First-principles data

Compound; System; Functional; Remark; Result
zincite (zinc monoxide); Mg dopant on a Zn site next to a Mg dopant on a Zn site, charge 0, atom: Mg with 4 O at 1.96 Å, part of the defect; r²SCAN ΔSCF; "such values missed their lab check, which had only other elements; the frozen core may make Mg's shifts 10 to 20% too large"; "ΔE_B(Mg 2p) relative to Mg_Zn (q = 0) 0.01 eV; initial-state Mg 2p binding-energy shift with respect to the Mg_Zn defect with charge 0 0.00 eV; final-state component of the Mg 2p CLS (vs. Mg_Zn with q = 0) 0.01 eV"
MoO(C6H6) adsorbed on O-precovered Mo(110) with 10.7 O atoms per nm²; surface cell area 1.12 nm²; RPBE//rev-vdW-DF2; "the same calculation in rev-vdW-DF2 missed its lab check on clean surfaces; the layer rearranges into a higher form than its reference, and a lower one may exist; the layer has a lower arrangement that the search missed; it binds differently on the clean surface"; change in adsorption energy relative to the clean surface (positive = weaker binding) 0.80 eV
InGaZnO4 (amorphous, low density, 5.24 g/cm³); "Zn atom (bonded to 4 O; to 3 O without the defect; 2.74 Å from the defect) at interstitial H (charge +1; as a hydroxyl; nearest metals In at 2.6 Å, In at 2.7 Å, In at 2.7 Å, Zn at 2.7 Å and Zn at 3.6 Å)"; r2SCAN meta-GGA; "not checked against measurements; a learned potential made the glass; without the cell's charged background, about 0.2 eV higher per unit of positive charge; with the core hole its sign may differ"; "initial-state ΔBE(Zn 1s) vs. the Zn mean in the defect-free film 0.45 eV; change in the atom's initial-state Zn 1s binding energy on introducing the defect 0.12 eV"
sixth intermediate in the aqueous cleavage of the Si-N bond of Si(NH2)2F-NHSiH3 (a cluster model of silicon nitride) by acid hydrolysis with H3O⁺; "6 further explicit waters, etchant at 1 mol/L, associative path; at this point: adduct"; ωB97M-V/SMD//B3LYP-D4; -; "Si-N WBO (bond to leaving group) 0.45; net atomic charge of the silicon centre from intrinsic atomic orbitals 1.81 e; net atomic charge of the leaving N from IAO population analysis -0.93 e"